## H/Ge(111) at a coverage of one H on every top-layer Ge atom, etch step (*Ge)SiH2Cl + HF(g) → *GeH + SiH2ClF(g) (HF breaking the last Si-Ge back bond), simulation box with 1.25 nm² in-plane area
transition-state theory on HSE06-D3(BJ)//r2SCAN+rVV10 with a ωB97M-V cluster correction results
remark: r2SCAN+rVV10 missed its lab check on barriers
log base 10 of the number of barrier crossings per second per open site from the gas at 25 °C and 1 Torr: -21.2
log base 10 of the number of barrier crossings per second per open site from the gas at 250 °C and 1 Torr: -11.0
log base 10 of the number of barrier crossings per second per open site from the gas at 600 °C and 1 Torr: -5.4
log10 k (k in s⁻¹, reaction from the adsorbed state, 25 °C): -15.0
log10 k (k in s⁻¹, reaction from the adsorbed state, 250 °C): -3.6

## H/Si(110) at a coverage of one H on every top-layer Si atom, etch step (*Si)(*SiH)2Si(CH3) + HCl(g) → (*Si)(*SiH)SiCl(CH3) + *SiH2 (HCl breaking the Si-Si chain bond), simulation box with 1.25 nm² in-plane area
transition-state theory on rev-vdW-DF2//r2SCAN+rVV10 results
remark: r2SCAN+rVV10 missed its lab check on barriers
log base 10 of the number of barrier crossings per second per open site from the gas at 25 °C and 1 Torr: -23.5
log base 10 of the number of barrier crossings per second per open site from the gas at 250 °C and 1 Torr: -12.3
log base 10 of the number of barrier crossings per second per open site from the gas at 600 °C and 1 Torr: -6.2
log10 k (k in s⁻¹, reaction from the adsorbed state, 25 °C): -17.2
log10 k (k in s⁻¹, reaction from the adsorbed state, 250 °C): -5.0

## β-Si₃N₄(0001) slab whose surface carries 6.0 F atoms and 6.0 NH species per nm², ligand transfer F* + HBr → Br* + HF, which hands Br to a top Si atom (originally bonded to 3 N and 1 F), periodic surface cell, 1.50 nm² in area
transition-state theory on ωB97M-V//r2SCAN+rVV10 with a CCSD(T) cluster correction results
remark: r2SCAN+rVV10 missed its lab check on barriers
log10 of the rate in s⁻¹ at which a free site reacts over the barrier with the gas at 1 Torr, 150 °C: -23.7
log10 of the rate in s⁻¹ at which a free site reacts over the barrier with the gas at 1 Torr, 250 °C: -18.7
log10 of the rate in s⁻¹ at which a free site reacts over the barrier with the gas at 1 Torr, 350 °C: -15.3
log10 of the surface reaction rate constant in s⁻¹ at 150 °C, from the adsorbed state: -17.2
log10 of the surface reaction rate constant in s⁻¹ at 250 °C, from the adsorbed state: -11.7
log10 of the surface reaction rate constant in s⁻¹ at 350 °C, from the adsorbed state: -8.0

## OH-terminated SiO₂(101) (α-cristobalite, single silanols, 4.9 OH nm⁻²), etch step (*O)3SiF + H2O(g) → (*O)2SiF(OH) + *OH (H2O breaking the Si-O back bond; biaxially strained by +2%), simulation box with 1.70 nm² in-plane area
transition-state theory on rev-vdW-DF2//r2SCAN+rVV10 results
remark: r2SCAN+rVV10 missed its lab check on barriers; a higher saddle may lie on the way
log base 10 of the number of barrier crossings per second per open site from the gas at 25 °C and 1 Torr: -13.1
log base 10 of the number of barrier crossings per second per open site from the gas at 250 °C and 1 Torr: -6.6
log base 10 of the number of barrier crossings per second per open site from the gas at 600 °C and 1 Torr: -3.0
log10 k (k in s⁻¹, reaction from the adsorbed state, 25 °C): -12.5
log10 k (k in s⁻¹, reaction from the adsorbed state, 250 °C): -1.8
log10 k (k in s⁻¹, reaction from the adsorbed state, 600 °C): 3.9

## α-Al₂O₃(0001) slab with a fluorinated surface holding 15.3 F per nm², ligand transfer F* + TiCl4 → Cl* + TiFCl3, which hands Cl to a top Al atom (originally bonded to 3 O and 3 F; already with 1 Cl in place of as many F), periodic surface cell, 1.37 nm² in area
transition-state theory on HSE06-D3(BJ)//r2SCAN+rVV10 results
remark: r2SCAN+rVV10 missed its lab check on barriers; a higher saddle may lie on the way; a surface atom is also pulled from its site; the products lie above the transition state
log10 of the rate in s⁻¹ at which a free site reacts over the barrier with the gas at 1 Torr, 150 °C: -18.5
log10 of the rate in s⁻¹ at which a free site reacts over the barrier with the gas at 1 Torr, 250 °C: -14.4
log10 of the rate in s⁻¹ at which a free site reacts over the barrier with the gas at 1 Torr, 350 °C: -11.6
log10 of the surface reaction rate constant in s⁻¹ at 150 °C, from the adsorbed state: -13.1
log10 of the surface reaction rate constant in s⁻¹ at 250 °C, from the adsorbed state: -8.0
log10 of the surface reaction rate constant in s⁻¹ at 350 °C, from the adsorbed state: -4.6